Calculated properties

compound & system & theory & remark & stable charge state throughout the Si band gap [e] \\
\hline
La on Si's site near the interface of SiO2 on Si(001) (model 3) & 2.0 Å into the amorphous SiO2 from interface 2, at a site bonded to 4 O & TASK & one site in one model; shallow levels aren't counted & -1 \\